Q: What does LDA give for the (001) surface of Sc2N in I41/amd (7.1 Å film) (remark: doubtful: it includes the strain energy of another functional's geometry)?
A: The surface energy per unit area is 1.59 J/m^2.

Q: What does r²SCAN give for the (100) surface plane of La₃B₄ in Immm, #71 (4.8 Å slab)?
A: The surface energy per unit area is 1.41 J/m^2.